Calculated properties

crystal, symmetry, case, theory, remark, result, expt.
MgSn2As2, R-3m, -, PET-MAD-S 1.6 (machine-learned potential), -, E_f -0.26 eV per atom, -
Sc4Ir2Tl, R-3m, -, vdW-DF-C09, doubtful: it includes the strain energy of another functional's geometry, E_f -0.66 eV per atom, -
CdZrSi₂O₇, No. 5, "ε = -4.5% along [100], all other strain components zero", evGW@r²SCAN, -, calculated band gap 6.99 eV, -
Ba₂Bi₂O₇, No. 12, -, hybrid DFT (HSE06), -, calculated direct band gap 3.033 eV, -
In₂GaBP₄, No. 121, -, PBEsol0, -, atomic volume 19.7 Å3/atom, -
HfSnS₂Se₂, No. 8, -, optB88-vdW, doubtful: it includes the strain energy of another functional's geometry, E_f -0.95 eV per atom, -
cubic copper nitride, -, -1.6% biaxial strain parallel to (110), TASK, doubtful: the gap is so narrow that the bands may be crossed or inverted, calculated direct band gap 0.564 eV, "Cu3N (Pm-3m): smallest direct gap 2.22 eV (film, deposited at N2 flow ratio 0.7, 5.0 Pa, Tauc plot)"
C6FI2N3O6, C2, -, HISS, -, calculated direct band gap 3.604 eV, -
Ba4Ta2O9, P63/m, +2.4% uniaxial strain along [1-100], DFT (r2SCAN), -, static dielectric constant κ 17.8, -
Al2SeSCl2, Pm, -, HSE06+D3, -, threshold energy for strong absorption (10 per micrometer) 5.396 eV; 589 nm reflectivity 10.63 %; refractive index n (λ = 589 nm) 1.968; k (589 nm) 0.000; refractive index n (λ = 193 nm) 2.844; k (193 nm) 0.626, -
H2CdF4, C2/m, at 2.5 GPa, DFT (r2SCAN), -, electron effective mass m* 0.50 m_0, -
URhAl, P-62m, -, N12, -, E_f -0.59 eV per atom, -
MgLa2ZrO6, R-3, +1.5% biaxial strain in the (0001) plane, DFT (r2SCAN), -, hole effective mass (harmonic mean over directions) 1.143 m_0; median photon energy hν for optical transitions 8.691 eV; strain energy 6.111 meV/atom; avg. in-plane stress (+ = tension) 5.154 GPa, -
dinickel phosphide, No. 140, -, DFT-LDA, -, DOS within ~0.4 eV of EF 0.612 states/eV per atom, -
Hf₂Ni₄ZnAl, No. 164, -, r²SCAN-L, -, E_f -0.54 eV per atom, -
Ta₄Ru₅Al, No. 123, -, rSCAN, doubtful: it includes the strain energy of another functional's geometry, E_f -0.49 eV per atom, -
SrIr₃Ga₂, No. 191, under +1.12% shear between [11̄00] and [112̄0], PET-OMAD-S (machine-learned potential), -, strain energy 0.509 meV/atom; stress in shear 0.851 GPa, -
AgPdNiGa, No. 47, -, DFT (PBEsol), doubtful: it relaxed to a cell whose proportions differ from the given one's by over 8%; without LO-TO splitting, highest-frequency Γ mode without LO–TO splitting 235 1/cm, -
LiZnCl₃, No. 36, -, r²SCAN+D3(BJ), -, atomic volume 21.2 Å3/atom, -
Nb₄C₃P, No. 166, -, r²SCAN+SOC, -, atomic volume 12.5 Å3/atom, -
CuAl₄MnSe₈, No. 160, -, DFT (PBEsol), -, total magnetic moment per atom 0.28 μ_B/atom, -
Zr₄TaGe₃, No. 140, -, PET-OMat-S (machine-learned potential), -, atomic volume 19.1 Å3/atom, -
CuAu-ordered In₀.₅Ga₀.₅P, -, -2.4% biaxial strain parallel to (001), PBE0@PBE, -, calculated band gap 2.54 eV, "unstrained In0.5Ga0.5P (alloy, F-43m): band gap 1.9 eV (298 K, direct, random alloy (disordered Ga/In))"
AgZnAlSe₃, No. 9, -, GAM, -, electron effective mass m* 0.13 m_0, -
InAl₄PSb₄, No. 82, at p = 1 GPa, SevenNet-l3i5 (machine-learned potential), -, atomic volume 28.7 Å3/atom, -
MgAgInTe₃, No. 8, -, PET-MAD-S 1.6 (machine-learned potential), -, incompressibility 38 GPa, -
Pt₃Zn₄, No. 166, -, OFR2, -, atomic volume 15.2 Å3/atom, -
C15 NbCr2, Fd-3m, at 1.5 GPa, rVV10, -, DOS within ~0.2 eV of EF 1.188 states/eV per atom, -
Ge₄SSeTe₂, No. 123, -, DFT (r2SCAN), -, E_f 0.00 eV per atom, -
In₆GaSb₇, No. 146, -, DFT (r2SCAN), doubtful: the gap is so narrow that the bands may be crossed or inverted, calculated direct band gap 0.055 eV, -
PbSrPBr, No. 160, -, DFT (PBEsol), -, elastic stiffness constant C33 31.57 GPa; elastic stiffness constant C44 13.58 GPa; polycrystalline Poisson's ratio ν (Hill average) 0.263; polycrystalline longitudinal sound velocity 2.929 km s⁻¹; polycrystalline transverse sound velocity 1.660 km s⁻¹; Debye temperature (elastic) 176.4 K, -
ilmenite-type magnesium metastannate, No. 148, -, DFT (PBEsol), -, a 5.279 Å; unit-cell parameter c 14.10 Å; volumetric mass density 5.593 g/cm^3; average nearest-neighbor distance 2.045 Å, a = 5.234 Å (rhombohedral)